Within HSEsol, a (11-20) film of MgSc2Au4In (about 12 Å thick ({110} on the underlying cubic axes)) is found to have an E_vac − EF of 4.07 eV.

Within SOGGA, a (11-20)-oriented rhombohedral NiAuSn6 surface in R-3, rhombohedral (12.7 Å thick) is found to have an E_vac − EF of 4.19 eV.

Within HSE06, the (010) surface of BaSn5Te6 in C2/m (6.8 Å film) (remark: doubtful) is found to have an E_vac − EF of 4.70 eV.

Within r²SCAN, the (100) surface of CaNiPN in P4/nmm (5.4 Å film) is found to have an E_vac − EF of 3.24 eV.

Within r²SCAN, a (001) slab of SrNi4P2 (thickness t ≈ 9 Å (ordered-cell indices), Ba substitution at the outermost Sr sites) is found to have an E_vac − EF of 2.93 eV.

A tin-for-rhodium substitution (Sn_Rh) in a sheet of RhSbS3 (1 of 8 replaced) was studied in PBEsol (remark: doubtful), where its E_vac − EF equals 4.95 eV.

The (10-10) surface of Mg2IrAl3 in P63/mmc (13.6 Å film) was studied in PBEsol, where its E_vac − EF equals 3.82 eV.

a (010)-oriented monoclinic NiGeP3 surface in Cc, monoclinic (10.6 Å thick) was studied in r2SCAN+rVV10, where its E_vac − EF equals 4.65 eV.

a (110)-oriented tetragonal PtNi5 surface in P4/mmm, tetragonal (5.5 Å thick) was studied in optPBE-vdW, where its E_vac − EF equals 5.26 eV.

The (100) surface of YRhBi2 in P4/nmm (9.0 Å film) was studied in r²SCAN, where its E_vac − EF equals 3.87 eV.

The (100) surface of YPt3P in I4mm (5.9 Å film) was studied in MS1, where its E_vac − EF equals 4.20 eV.

Within MGGAC, a (10-11)-oriented rhombohedral IrPt surface in R-3m, rhombohedral (9.5 Å thick) is found to have an E_vac − EF of 5.43 eV.

A (001) slab of PtPd8Sn2 (thickness t ≈ 12 Å (ordered-cell indices), Cu substitution at the outermost Pd sites) was studied in HSE12s, where its E_vac − EF equals 4.24 eV.

a (11-20)-oriented hexagonal Hf4BiAsP2 surface in P-6m2, hexagonal (7.5 Å thick) was studied in PBEsol, where its E_vac − EF equals 4.12 eV.

a (11-20)-oriented rhombohedral Sc2N surface in R-3m, rhombohedral (9.6 Å thick) was studied in LDA, where its E_vac − EF equals 3.11 eV.

Within LDA, a (110)-oriented tetragonal WRu2Ga surface in P4/mmm, tetragonal (8.4 Å thick) is found to have an E_vac − EF of 5.09 eV.

a (100)-oriented monoclinic Ti2Se surface in C2/m, monoclinic (6.9 Å thick) was studied in r²SCAN, where its E_vac − EF equals 4.05 eV.

a (110)-oriented tetragonal RuPt2Ni2Al5 surface in P4mm, tetragonal (8.5 Å thick) was studied in PBEsol, where its E_vac − EF equals 4.86 eV.

a (001)-oriented orthorhombic SrNiGe2 surface in Cmcm, orthorhombic (6.3 Å thick) was studied in PBEsol, where its E_vac − EF equals 3.70 eV.

Within r²SCAN, a (0001) slab of Sc4Co2Au (thickness t ≈ 14 Å (ordered-cell indices), Y substitution at the outermost Sc sites) is found to have an E_vac − EF of 2.34 eV.

Within vdW-DF-C09, a (100)-oriented tetragonal TiMnO4 surface in I-4m2, tetragonal (5.6 Å thick) is found to have an E_vac − EF of 5.59 eV.

Within r²SCAN, a (10-10) film of LaRhGa (about 12 Å thick (on the ordered crystal's own axes), with Zr for the outermost La) is found to have an E_vac − EF of 3.64 eV.

a (110)-oriented tetragonal La5Ag4Cu surface in P4/mmm, tetragonal (5.2 Å thick) was studied in r²SCAN, where its E_vac − EF equals 2.75 eV.

a (11-20)-oriented hexagonal Sc4InBiN2 surface in P-6m2, hexagonal (4.9 Å thick) was studied in LDA, where its E_vac − EF equals 3.72 eV.